With r2SCAN+rVV10, we obtain for the etch step (*Si)3SiBr + Br(g) → (*Si)2SiBr2 + *Si• (Br• breaking the Si-Si back bond) on Si(111) capped by a monolayer of H, one on each topmost Si (simulation cell with a 1.15 nm² cross-section parallel to the surface) (remark: its electronic state is in doubt) a length of the Si–Br bond formed in the reaction, in the product geometry of 2.31 Å.